Computed values

We ran r2SCAN-D4//ωB97X-D3(BJ) on the gas-phase ion-pair formation e⁻ + CoCp(C2Me2)(CO) → CoCp(C2Me2)⁻ + CO⁺ + e⁻ (C2Me2: 2-butyne) (remark: not checked against measurements; the double hybrid and the other functionals disagree) and found that its minimum energy thermochemically required for the reaction at 0 K is 14.39 eV.
We ran r2SCAN-D4//ωB97X-D3(BJ) on the gas-phase dissociative electron attachment e⁻ + Ti(NHtBu)(OMe)3 → Ti(OMe)3 + NHtBu⁻ (remark: not checked against measurements) and found that its minimum energy thermochemically required for the reaction at 0 K is 2.69 eV.
We ran ωB97M-V//ωB97X-D3(BJ) on the gas-phase dissociative electron attachment e⁻ + SbMe2(OiPr) → SbMe2 + OiPr⁻ (remark: not checked against measurements) and found that its minimum energy thermochemically required for the reaction at 0 K is 1.28 eV.
When the gas-phase dissociative electron attachment e⁻ + As(iPr)3 → As(iPr)2 + iPr⁻ is calculated with B2GP-PLYP-D3(BJ)//ωB97X-D3(BJ) (remark: not checked against measurements), the minimum energy thermochemically required for the reaction at 0 K is 2.75 eV.
When the gas-phase ion-pair formation e⁻ + InMe3(SMe2) → InMe3⁻ + Me2S⁺ + e⁻ is calculated with CCSD(T)//ωB97X-D3(BJ) (remark: not checked against measurements), the minimum energy thermochemically required for the reaction at 0 K is 8.95 eV.
We ran CCSD(T)//ωB97X-D3(BJ) on the gas-phase dissociative electron attachment e⁻ + GeCl2(OMe2) → GeCl2⁻ + Me2O (remark: not checked against measurements) and found that its minimum energy thermochemically required for the reaction at 0 K is -0.74 eV.
When the gas-phase dissociative ionization e⁻ + CrO2(OH)(OtBu) → CrO(OH)(OtBu)⁺ + O + 2 e⁻ is calculated with ωB97M-V//ωB97X-D3(BJ) (remark: not checked against measurements; the double hybrid and the other functionals disagree), the minimum energy thermochemically required for the reaction at 0 K is 12.60 eV.
When the gas-phase dissociative ionization e⁻ + Cu(OH)(iPr-amd) → Cu(OH) + iPr-amd⁺ (rearranged) + 2 e⁻ (iPr-amd: N,N'-diisopropylacetamidinato) is calculated with B2GP-PLYP-D3(BJ)//ωB97X-D3(BJ) (remark: not checked against measurements), the minimum energy thermochemically required for the reaction at 0 K is 7.74 eV.
When the gas-phase dissociative ionization e⁻ + Se(tBu)2 → Se(tBu) + tBu⁺ + 2 e⁻ is calculated with r2SCAN-D4//ωB97X-D3(BJ) (remark: not checked against measurements), the minimum energy thermochemically required for the reaction at 0 K is 8.88 eV.
When the gas-phase dissociative ionization e⁻ + CoH(chd) → CoH⁺ + chd + 2 e⁻ (chd: 1,3-cyclohexadiene) is calculated with CCSD(T)//ωB97X-D3(BJ) (remark: not checked against measurements; a large triples correction; spin-contaminated), the minimum energy thermochemically required for the reaction at 0 K is 9.90 eV.
When the AsCl2(hmds) + e⁻ → AsCl2 + hmds⁻ DEA channel in the gas phase (hmds: bis(trimethylsilyl)amido) is calculated with r2SCAN-D4//ωB97X-D3(BJ) (remark: not checked against measurements), the minimum energy thermochemically required for the reaction at 0 K is 0.49 eV.
We ran r2SCAN-D4//ωB97X-D3(BJ) on the gas-phase dissociative electron attachment e⁻ + CuF(hfac) → Cu(hfac)⁻ + F (hfac: hexafluoroacetylacetonato) (remark: not checked against measurements) and found that its minimum energy thermochemically required for the reaction at 0 K is 2.35 eV.
We ran PBE0-D3(BJ)//ωB97X-D3(BJ) on the gas-phase dissociative ionization e⁻ + CrCp(CO)2(NO) → CrCp(CO)(NO) + CO⁺ + 2 e⁻ (remark: not checked against measurements; the double hybrid and the other functionals disagree) and found that its minimum energy thermochemically required for the reaction at 0 K is 15.46 eV.
When the gas-phase dissociative ionization e⁻ + SbMe2(OSiMe3) → SbMe2 + OSiMe3⁺ (rearranged) + 2 e⁻ is calculated with CCSD(T)//ωB97X-D3(BJ) (remark: not checked against measurements), the minimum energy thermochemically required for the reaction at 0 K is 9.85 eV.
We ran ωB97M-V//ωB97X-D3(BJ) on the PF3⁺ + Fe(CO)4 + 2e⁻ fragmentation channel of gas-phase Fe(CO)4(PF3) under electron impact (remark: not checked against measurements; the double hybrid and the other functionals disagree; a ground state's spin is unsure) and found that its minimum energy thermochemically required for the reaction at 0 K is 12.81 eV.
When the CO⁺ + Mn(SiH3)(CO)3 + 2e⁻ fragmentation channel of gas-phase Mn(SiH3)(CO)4 under electron impact is calculated with r2SCAN-D4//ωB97X-D3(BJ) (remark: not checked against measurements; the double hybrid and the other functionals disagree; a ground state's spin is unsure), the minimum energy thermochemically required for the reaction at 0 K is 15.83 eV.